BaLa4Y4 (space group I4/mmm), on the lattice of BaEu4Y4 by HSE06 -> calculated VBM–CBM gap 0.00 eV
chalcopyrite silver indium diselenide (space group I-42d, #122) by GW (G0W0@HSE06) -> calculated VBM–CBM gap 0.99 eV [experiment: band gap 1.24 eV (chalcopyrite, direct)]
Ti2Ni3 (space group Cmcm), +3% uniaxial strain along [100] by r²SCAN -> calculated VBM–CBM gap 0.00 eV
FeCo4Pd (space group P3m1) by PBEsol -> calculated VBM–CBM gap 0.00 eV
CsHg2P (space group I41/amd) by HSE06 -> calculated VBM–CBM gap 0.00 eV
CaMn2Sb2 (space group P-3m1, #164), using the CaMn2Bi2 cell parameters by HSE06 -> calculated VBM–CBM gap 0.00 eV
lithium hexafluorotantalate (LiTaF6) (space group P4_2/mcm, #132) by HSE06 -> calculated VBM–CBM gap 8.12 eV
IrSn2 (space group Fm-3m, #225), ε_biax = +1.5% in the (110) plane, all other strains zero by HSE06 -> calculated VBM–CBM gap 0.00 eV [experiment: unstrained IrSn2 (Fm-3m): band gap 0 eV (a metal, no gap)]